Computed values

Mn3SeO6 [R3]; LAK; largest atomic spin magnetic moment 4.482 μB
WMoP2I2 [Pmc2_1]; r²SCAN+D3(BJ); a 3.434 Å; lattice constant b 12.69 Å; unit cell dimension c 6.182 Å; crystal density 7.341 g/cm³; average nearest-neighbor distance 2.523 Å; d_min(W–first shell) 2.418 Å
TaRu2Ag [Fm-3m]; MACE-MPA-0 (machine-learned potential); modulus of rigidity (Hill average) 64.19 GPa; Hill-averaged Young's modulus 175.5 GPa; elastic constant C11 277.8 GPa; elastic constant C12 192.2 GPa; elastic constant C44 84.21 GPa; Poisson's ratio (Voigt–Reuss–Hill average) 0.367
ordered Ge0.5Sn0.5I2, ultrathin sheet, under an in-plane biaxial strain of -1.5%; GGA-PBE; CBM effective mass 0.25 mₑ
KScO2 [I4_1/amd]; MACE-MPA-0+D3(BJ) (machine-learned potential); volume 14 Å^3/atom
InSc2N3 [Immm]; PET-MAD-S 1.6+D3(BJ) (machine-learned potential); modulus of rigidity (Hill average) 132.3 GPa; Hill-averaged Young's modulus 324.7 GPa
gallium(II) sulfide (GaS), ultrathin sheet, uniaxially strained in-plane by +1.5%, normal to a shortest lattice vector; PBE+D4; electron affinity (EA) 3.9 eV
Sn2GePb [Pmm2]; WC; average DOS within approximately ±0.2 eV of the Fermi level 0.151 states/eV per atom; Fermi-surface average of v_F 6.110 10⁵ m/s
CdHg2SeTe2 [P3m1]; PET-OMAD-S+D3(BJ) (machine-learned potential); formation energy -0.2 eV per atom
NaCl-type silver(I) fluoride; PBE+D3 (remark: without LO-TO splitting); highest-frequency Γ mode without LO–TO splitting 164 cm-1 [experiment: zone-centre TO phonon 5.1 THz (NaCl structure)]
ordered Rh2Sb0.5As0.5 [R-3m]; GGA-PBEsol; a 4.117 Å; unit cell dimension c 20.21 Å; crystal density 10.22 g/cm³; average nearest-neighbor distance 2.468 Å
Ca4Sb2O [I4/mmm], lattice parameters set to Ca4As2O values; HSE06; computed bandgap 1.3 eV
T2-Ta5B2Si; r²SCAN; volume 14 Å^3/atom
Fe8Co7Ni [P4/mmm], -1% biaxial strain in the (001) plane; MACE-MPA-0 (machine-learned potential); volume 12 Å^3/atom
Li8TiO6 [P6_3cm]; rigid-ion Morse (force field); modulus of rigidity (Hill average) 37.56 GPa; Hill-averaged Young's modulus 100.5 GPa; elastic constant C11 144.9 GPa; elastic constant C12 83.06 GPa; elastic constant C13 75.52 GPa; elastic constant C33 173.8 GPa
Ba2SrTi3O9 [P3m1]; rigid-ion Morse (force field) (remark: doubtful); modulus of rigidity (Hill average) 89.52 GPa; Hill-averaged Young's modulus 227.3 GPa; elastic constant C11 311.1 GPa; elastic constant C12 104.0 GPa; elastic constant C13 78.61 GPa; elastic constant C33 334.9 GPa